Computed values

Crystal & Symmetry & System & Theory & Remark & Result & measured \\
\hline
iridium diboride & Pmmn & - & MS-PBEl & - & formation energy -0.04 eV per atom & - \\
Mo$_4$TaTi$_2$W$_2$ & C2/m & (001) surface, 13.4 Å thick & GGA-PBEsol & - & density of states within about 0.2 eV of the Fermi level 0.887 states/eV per atom & - \\
Ag$_4$PdPtY$_6$ & I4/mmm & - & r²SCAN & - & volume 22.9 Å³ per atom & - \\
Nb$_{14}$PtW & Cmmm & neutral interstitial C atom (C$_{i}$), 32-site supercell, all Δμ = 0 relative to the elemental phases & r2SCAN+D3(BJ) & - & formation energy -0.52 eV & - \\
PtTi & Pnma & (001) surface, 10.9 Å thick & rMS-RPBEl & - & calculated band gap 0.00 eV & - \\
V4MoWNi2 & Cmmm & - & HSE12 & doubtful: the cells may be in different spin or electronic states, so their differences needn't come from the stated change & density of states within about 0.4 eV of the Fermi level 0.718 states/eV per atom; energy of mixing from V2MoNi and V2WNi in the P4/mmm structure 5.971 meV/atom & - \\
wurtzite-stannite CdGeLi$_2$S$_4$ & - & (110) surface, 10.2 Å thick & HSE06 & - & ionization potential 6.56 eV & - \\
NbRh$_5$ & Cmmm & (100) surface, 7.7 Å thick & GGA-PBEsol & - & surface energy 2.96 J/m² & - \\
Al7As2Sb5 & Cm & - & GGA-PBEsol & - & calculated widest gap near the Fermi level 0.354 eV; calculated gap between filled and empty levels 0.354 eV & - \\
CaLaYAg & P4mm & - & GGA-PBEsol & - & density of states within about 0.2 eV of the Fermi level 1.243 states/eV per atom; shear modulus (Hill average) 15.77 GPa; Young's modulus (Hill average) 41.00 GPa; elastic constant C11 62.24 GPa; elastic constant C12 18.17 GPa; elastic constant C13 29.72 GPa & - \\
Ga4Al2P3Sb3 & Pm & B substituting for Ga (next to 1 P and 3 Sb), 1 in 8 & GAM & - & substitution energy 1.37 eV & - \\
HfNb$_2$S$_8$Ta & C2/m & - & LDA & - & density of states within about 0.4 eV of the Fermi level 0.381 states/eV per atom & - \\
FeTa$_2$V & Pm-3m & - & GGA-PBEsol & - & calculated band gap 0.00 eV & - \\
Sc$_5$Si$_3$ & P6$_3$/mcm & Sc-site Bi (Bi$_{Sc}$) (15-fold site), 1 in every 20 substituted & r2SCAN+SOC & - & density of states within about 0.4 eV of the Fermi level 0.607 states/eV per atom & - \\
AgCu$_5$Pt$_4$ & - & film, in (101) orientation,, ~8 Å thick ({501} of the parent tetragonal lattice), outermost Cu replaced by Co & HSE06 & - & work function 4.71 eV & - \\
Mg$_4$Sr$_5$Zn & P4/mmm & (101) surface, 8.0 Å thick & HSE06 & - & calculated band gap 0.00 eV & - \\
CdNa$_2$S$_4$Si & I-42m & - & HSE06+BSE & - & binding energy of the lowest direct exciton 0.546 eV; energy of the lowest bright exciton 3.451 eV; refractive index at 589 nm with excitons 2.450 & - \\
Cu2ZnGeTe4 & I-4 & In substituting for Cu (site 1 of 2), 1 in 10 & r²SCAN & - & lattice constant a 6.090 Å; lattice constant c 12.11 Å; mean distance from the doped site to its 4 nearest neighbours 2.807 Å; change in volume per atom 3.231 % & - \\
AuBaPb$_6$ & P4/mmm & - & GGA-PBEsol & - & volume 32.5 Å³ per atom & - \\
Cu2CdSnTe4 & I-42m & Au substituting for Cd, 1 in 4 & LDA & - & calculated gap between filled and empty levels 0.000 eV & - \\
VSn4Se10 & C2/m & sheet, 1 layer & WC & - & density of states within about 0.2 eV of the Fermi level 0.328 states/eV per atom; spin polarisation near the Fermi level 54.39 %; largest spin moment on one atom 1.045 μB & - \\
Ba$_2$Mg$_4$SbSn$_3$ & P-4m2 & Sb-site Bi (Bi$_{Sb}$), 1 in every 4 substituted & BEEF-vdW & doubtful: it includes the strain energy of another functional's geometry & substitution energy 0.23 eV & - \\
minium (lead tetroxide) & - & Pb-site Nb (Nb$_{Pb}$) (6-fold site), 1 in every 12 substituted & B3LYP & doubtful: the run may have ended in a false, metastable or unconverged electronic or spin state & calculated widest gap near the Fermi level 0.768 eV; calculated gap between filled and empty levels 0.000 eV; net spin moment of the cell 0.000 μB; largest spin moment on one atom 0.000 μB & Pb3O4 (P42/mbc): band gap = 2.1 eV (n-type) \\
AgCoF4 & Cmmm & - & PBEsol+U & not the ground state & lowest optical phonon at the zone centre (negative if imaginary) 17.01 cm⁻¹ & - \\
scheelite lutetium vanadate & - & Lu-site Ag (Ag$_{Lu}$), 1 in every 8 substituted & r²SCAN & - & substitution energy 11.99 eV & - \\
N$_2$SeZr$_2$ & P6$_3$/mmc & (10-11) surface, 9.2 Å thick & r2SCAN+rVV10 & - & calculated band gap 1.37 eV & - \\
Co$_2$Fe$_2$Ge & - & film, in (0001) orientation,, thickness: approx. 12 Å, indexing: ordered cell, substitution: Ru for outermost Fe & GAM & - & density of states within about 0.2 eV of the Fermi level 0.577 states/eV per atom; spin polarisation near the Fermi level -33.16 %; largest spin moment on one atom 2.821 μB & - \\
Ni$_5$Ru$_4$V$_4$ & I4/m & (100) surface, 13.8 Å thick & mBEEF & - & work function 4.27 eV & - \\
In2TeSe & - & sheet & TM & doubtful & ionization potential 5.77 eV & - \\
MnSe$_4$Sn & C2/m & - & LDA & - & formation energy -0.34 eV per atom & - \\
caesium tetraiodoferrate(III) & P2$_1$/c & I-site Te (Te$_{I}$) (site 4 of 4), 1 in every 16 substituted & r²SCAN & not the ground state & net spin moment of the cell 19 μB; largest spin moment on one atom 3.775 μB & - \\
NbSi$_2$Ta$_2$ & P4/mbm & Nb-site W (W$_{Nb}$), 1 in every 6 substituted & TPSS & - & density of states within about 0.4 eV of the Fermi level 0.556 states/eV per atom & - \\